Computed values

Formula & Space group & Method & Remark & Result \\
\hline
La3AsO6 & Cmc21 & r2SCAN with spin–orbit coupling & - & valence-band spin splitting 0.00 meV; conduction-band spin splitting 18 meV \\
PtGd & Pnma & r2SCAN meta-GGA & - & average QTAIM charge of Gd 1.58 e; average QTAIM charge of Pt -1.58 e \\
Ac2TeS2 & P-3m1 & r2SCAN with spin–orbit coupling & - & valence-band spin splitting 0.00 meV; valence-band spin-splitting strength αv 0.00 eV Å; conduction-band spin splitting 0.00 meV; conduction-band spin-splitting coefficient α 0.00 eV Å \\
CrNaCl4 & C2/c & r2SCAN+U+rVV10 & - & occupation n_3d per Cr atom 4.4; band center ε_3d − E_VBM of occupied Cr states -2.26 eV; occupation n_3p per Cl atom 5.5; band center ε_3p − E_VBM of occupied Cl states -1.99 eV \\
MgZrPd6 & P4/mmm & r2SCAN meta-GGA & metallic, and in good metals electrons carry most of the heat & bulk/shear modulus ratio 2.69; longitudinal elastic wave velocity (vl) 4.87 km s⁻¹; transverse speed of sound 2.43 km s⁻¹; Debye velocity 2.72 km s⁻¹; θD 324 K; minimum lattice thermal conductivity κ_min 0.87 W m-1 K-1 \\
Fe2CoTlCl8 & P-1 & r2SCAN+U+rVV10 & - & distance between the nearest iron and chlorine atoms 2.22 Å; distance between the nearest cobalt and chlorine atoms 2.40 Å; distance between the nearest thallium and chlorine atoms 3.21 Å \\
BiPd3Ca2 & R-3m & r2SCAN meta-GGA & - & worst-axis resistivity scaling figure of merit ρ0 × λ 22.4 ×10⁻¹⁶ Ω m² \\
LaCuPuS4 & P-1 & r2SCAN meta-GGA & - & energy above the convex hull 33 meV/atom; atomization energy per atom 5.01 eV/atom; density ρ 6.39 g cm⁻³; DFT+SOC formation energy -1.727 eV/atom \\
Al2AgIr2CrTi2 & P-4m2 & r2SCAN meta-GGA & - & Cr quadrupolar coupling constant CQ (absolute value) 1.48 MHz; max. NQR freq. (Cr) 0.738 MHz; EFG Vzz (Ag) 0.39 ×10²¹ V/m²; asymmetry parameter of the electric field gradient at Ag 0.00; EFG Vzz (Al) -0.63 ×10²¹ V/m²; asymmetry parameter of the electric field gradient at Al 0.70 \\
La8C8Cl5 & P21/c & r2SCAN meta-GGA & - & occupation n_3p per Cl atom 5.4; occupied Cl 3p band centre relative to EF -6.05 eV \\
AlCr4Hf & F-43m & r2SCAN meta-GGA & - & formation energy per atom 0.13 eV/atom \\
Sr3Ba3As4P2 & P-62m & r2SCAN+rVV10 & - & linear pressure coefficient of Eg 6.7 meV/GPa; calculated slope of Eg versus the natural logarithm of volume -0.28 eV; calculated logarithmic volume derivative of the minimum direct bandgap 0.56 eV; bulk modulus B 42.4 GPa \\